DFT results

crystal	case	theory	result
H-terminated Si(100)-(2×1) (one H per dimer atom)	etch step (*Si)2(*SiH)SiF + HF(g) + H2O(g) → (*Si)(*SiH)SiF2 + *SiH + H2O(g) (HF breaking the Si-Si back bond, with H2O as the proton's relay; biaxially strained by +2%), 1.23 nm² slab model	r2SCAN+rVV10	zero-point correction to the co-adsorption energy of both molecules before reaction 0.17 eV; zero-point correction to the reaction energy (from the separated reactants to the separated products) 0.03 eV
bare α-quartz SiO2(0001), closed by siloxane bridges	etch step (*O)4Si + HF(g) + H2O(g) → (*O)3SiF + *OH + H2O(g) (HF breaking the Si-O back bond, with H2O as the proton's relay), 1.44 nm² slab model	r2SCAN+rVV10	zero-point correction to the co-adsorption energy of both molecules before reaction 0.17 eV